Computed values

SevenNet-0 (machine-learned potential) run on Ca2PtAu [Amm2], Na substituting for Ca (next to 4 Au and 3 Pt), 1 in 12 finished: substitution energy = 1.32 eV
r2SCAN meta-GGA run on (110)-oriented Co2ZrY surface [No. 123], 9.0 Å film finished: DOS near EF (about ±0.2 eV) = 0.783 states/eV per atom